## freestanding (10-10)-oriented film of wurtzite ZnO (P63mc, 6 cation layers thick), (2×1) supercell, clean surfaces, 2 N_O + 1 V_O per 34 Å², dopants in the outermost cation layer
r²SCAN on r²SCAN+rVV10 geometries results
remark: not checked against measurements
N solution energy E_sol (NH3 as source, H2O as by-product): 2.161 eV per N
change in E_vac(dopant side) − E_vac(far side) due to doping: -0.58 eV

## a free-standing (101) film of 6 cation layers cut from tetragonal (P42/nmc) Hf0.5Zr0.5O2, indexed on a 3.6 × 3.6 × 5.2 Å cell, Hf and Zr in alternate planes, with 2 H2O taken up on each face, doped with 2 N for O and 1 O vacancy per 45 Å² cell, dopants in the second cation layer at the face with the higher vacuum level before doping
r²SCAN+rVV10 results
remark: not checked against measurements; includes a lasting rearrangement of the host
N solution energy E_sol (NH3 as source, H2O as by-product): 2.651 eV per N

## isolated slab with 6 metal-atom layers built from bulk ferroelectric Pca21 HfO2 in the (001) orientation, polar axis c, 1×2 cell, with 2 × (OH⁻ added on the positive face and H⁺ added on the negative face), doped with 1 N for O and 1 F for O per 52 Å² cell, dopants in the outermost cation layer at the polarization's positive face
r²SCAN on r²SCAN+rVV10 geometries results
remark: not checked against measurements; includes a lasting rearrangement of the host
energy of solution of N from HF and NH3, releasing H2O: 0.178 eV per N

## unsupported (001) nanosheet comprising 6 cationic layers of m-ZrO2 (P21/c), (2×1) supercell, clean surfaces, 2 N_O + 1 V_O per 54 Å², dopants in the outermost cation layer
PBEsol on r²SCAN+rVV10 geometries results
remark: not checked against measurements
N solution energy E_sol (NH3 as source, H2O as by-product): 2.335 eV per N
change in E_vac(dopant side) − E_vac(far side) due to doping: -0.66 eV

## freestanding rutile-type TiO2 (P42/mnm) nanosheet with (110) faces and a thickness of 6 cation layers, 2×1 cell, bare, doped with 1 N for O and 1 F for O per 38 Å² cell, dopants in the middle layers
r²SCAN+rVV10 results
remark: not checked against measurements
energy of solution of N from HF and NH3, releasing H2O: 1.552 eV per N
absolute change in vacuum-level offset upon doping: 0.13 eV